Compound; Symmetry; Case; Method; Result
Au2Mo3; I4/mmm, #139; on the lattice of Nb3Au2; r²SCAN; "C33 150.4 GPa; C44 68.14 GPa; Poisson's ratio νH in the Hill approximation 0.295; polycrystalline longitudinal elastic wave velocity vl 3.745 km/s; isotropic aggregate VS 2.019 km/s; ΘD (elastic) 257.5 K"
BaSrSn2H12; R-3m; -; SevenNet-0 (machine-learned potential); lowest Γ-point phonon frequency excluding acoustic modes (imaginary reported as negative) 65.00 cm⁻¹